DFT results

Compound, Symmetry, Functional, Result
LaPt, "Pnma, orthorhombic", r²SCAN, Vzz(La) 7.04 ×10²¹ V/m²; La quadrupolar asymmetry parameter ηQ 0.49; La quadrupolar coupling constant CQ (absolute value) 35.1 MHz; highest La NQR frequency 7.33 MHz
Pb₂InI₅, "I4/mcm, tetragonal", r²SCAN shifted to the HSE06 gap + SOC, n⊥c (λ = 589 nm) 3.37; refractive index for 589 nm light polarised parallel to the c-axis 3.32